free-standing 6-cation-layer (100) slab of body-centred tetragonal P42/mnm GaN, indices based on a 5.5 × 5.5 × 3.2 Å unit cell, 2×1 supercell, coverage of 4 H2O per 35 Å² on each side / r²SCAN+rVV10 (remark: not checked against measurements; sensitive to the arrangement of H; the k-mesh can miss a band edge) / energy from the valence band maximum to the vacuum level (average of both surfaces) 4.52 eV / electron affinity E_vac − EC (avg. of both sides) 2.17 eV / theoretical band gap Eg (counting any surface states) 2.4 eV
thermal ALD of Mo5Si3 on Si-terminated Mo5Si3(110) using MoOCl4, SiCl4 and H2 in sequence, doses: 10 Pa for 2 s then 100 Pa for 10 s then 100 Pa for 10 s, with 5 s purges / a mean-field microkinetic model on optB88-vdW//rev-vdW-DF2 (worse than guessing on published processes) (remark: this model missed its lab check; saturation is unsure, as dense layers rebuild the surface; no growth of Mo5Si3, with solid SiO2 favoured; that may be false, as this functional puts deposition too far uphill; not yet steady) / net areal density of Mo atoms added per cycle at 200 °C 0.00 atoms/nm² / net areal density of Si atoms added per cycle at 200 °C 0.00 atoms/nm²
one C atom on free-standing graphene with a six-atom hole (one ring) whose 6 rim atoms each carry one H / HSE06-D3(BJ) on r²SCAN+rVV10 geometries (remark: barely checked against measurements; a lower site may be missing; a lower state that displaces an atom of the sheet isn't counted) / binding energy at the most stable site (relative to the free atom, positive if bound) 3.55 eV / energy relative to an adatom on the pristine sheet, at its deepest site -2.58 eV
amorphous phase of In-Ga-Zn-O with 1:3:2 cation stoichiometry, Ga atom (bonded to 5 O; to 4 O without the defect; 3.80 Å from the defect) at an O vacancy with one H 3.6 Å away (charge -1; as H on metal; the missing O was bonded to 1 Ga and 3 Zn; the metals nearest to the vacant site are Zn at 1.2 Å, Ga at 1.6 Å, Zn at 2.4 Å, Ga at 3.0 Å and Ga at 3.5 Å) / r2SCAN meta-GGA (remark: such values missed their lab check; a learned potential made the glass; metals trap two of the electrons, and in HSE06 such forms are almost never as stable as charge +1) / ⁷¹Ga C_Q -22.7 MHz / electric field gradient asymmetry parameter 0.50